Crystal & Theory & Remark & Diffusion activation energy Q, including any defect formation [eV] \\
\hline
tantalum diffusion in bulk face-centered cubic copper & RPBE & the same calculation in r2SCAN missed its lab check & 1.76 \\